| Compound | Space group | Case | Theory | Lowest Γ-point phonon frequency excluding acoustic modes (imaginary reported as negative) [cm⁻¹] |
|---|---|---|---|---|
| trigonal ordered Sn$_{0.25}$Si$_{0.75}$ | No. 156 | - | GFN1-xTB (tight binding) | 55.55 |
| IrO$_{2}$ | - | two-dimensional (2D) nanosheet, +2% in-plane biaxial strain | GGA-PBEsol | 392.6 |
| Ga2TeSe | R3m | at 2 GPa | PBE+D3(BJ) | 50.28 |
| tetragonal ordered In$_{0.5}$Ga$_{1.5}$TlP$_{3}$ | No. 115 | - | PET-OMAD-S (machine-learned potential) | 35.38 |
| monoclinic GeSi$_{2}$ | No. 12 | +2.4% uniaxial strain parallel to [100] | GGA-PBEsol | 98.66 |
| rhombohedral Sb$_{3}$ScSe$_{4}$Te$_{2}$ | No. 160 | - | LDA | 22.47 |
| 1T-NbSe$_{2}$ | - | -3% (0001) biaxial strain, out-of-plane dimension fixed | PBE+D3(BJ) | 154.0 |
| GaN | - | +2% isotropic strain within the (0001) plane | GFN1-xTB (tight binding) | 95.91 |